Computed values

Crystal; Space group; Case; Theory; Result
K2 Pt1 Sb2; Cmcm, No. 63; -; r2SCAN meta-GGA; "lattice constant a 7.073 Å; lattice constant b 14.38 Å; lattice constant c 6.521 Å; density 5.176 g/cm³; mean distance to the nearest neighbour 2.974 Å; shortest distance between two atoms 2.669 Å"
Al1 Co1 Ru1 Ta1; F-43m, No. 216; gallium dopant on an aluminum site, sublattice concentration 1/8; r2SCAN meta-GGA; "lattice constant a 6.060 Å; mean distance from the doped site to its 8 nearest neighbours 2.636 Å; change in volume per atom -0.001 %"
LaAuCuGa2; Cmme; Li substituting for Au, 1 in 6; r2SCAN meta-GGA; "lattice constant a 6.142 Å; lattice constant b 6.197 Å; lattice constant c 10.21 Å; mean distance from the doped site to its 4 nearest neighbours 2.657 Å; change in volume per atom -0.253 %"
Si1 Ta1 Zr1; -; (001)-oriented film, roughly 7 angstroms thick, using the ordered phase's crystallographic axes; DFT (PBEsol); "lattice constant a 3.814 Å; mean distance to the nearest neighbour 2.721 Å; height between the outermost atoms 4.802 Å"